Calculated properties

[PBE+D3(BJ)] 1T-NbTe2 (P-3m1): stiffness matrix element C13 = 24.51 GPa, stiffness matrix element C33 = 60.22 GPa, stiffness matrix element C44 = 31.90 GPa, Poisson's ratio (Hill) = 0.210